Crystal, Symmetry, System, Theory, Remark, ΔH_f [eV/atom]
In8Te2Se3S3, P3m1, -, MACE-MPA-0+D3(BJ) (machine-learned potential), -, -0.46
Ga₂NbO₈Ta, I4̄2d, -, MACE-MPA-0 (machine-learned potential), -, -2.48
Ge₃N₈Sn₃, Pm, -, PET-MAD-S 1.6 (machine-learned potential), -, 0.06
CuNiTe₂, P3̄m1, -, PBE, -, -0.10
Fe₃Ge₆HfMn₃, P2, -, LDA, doubtful: it includes the strain energy of another functional's geometry, -0.33
As₃Ga₄InSb₂, Cm, -, PET-OMAD-S (machine-learned potential), -, -0.20
GeSiSn₂, R3m, -, r2SCAN, doubtful: it includes the strain energy of another functional's geometry, 0.20
Ga2B2SbP3, Fmm2, -, PET-OMat-S (machine-learned potential), -, -0.03
Ta5NbC3, Cm, -, PBEsol, doubtful: it includes the strain energy of another functional's geometry, -0.60
WMoTeSe3, -, sheet, optB88-vdW, -, -0.36
S₂Se₂TeZn₅, R3m, -, PBE, doubtful: it includes the strain energy of another functional's geometry, -0.60
Ge₂HfN₈Si₃, Pm, -, LAK, doubtful: it includes the strain energy of another functional's geometry, -0.87